Simulation summary

With PBEsol, we obtain for indium substituting for antimony (In_{Sb}) in SrAgCu₂Sb₂ in P3̄m1 (1 in every 8 substituted) a DOS near EF (about ±0.4 eV) of 0.356 states/eV per atom.
With HSE06, we obtain for Nb substituting for In in phi-AgIn2 in I4/mcm (1 in 16) a DOS near EF (about ±0.4 eV) of 0.402 states/eV per atom.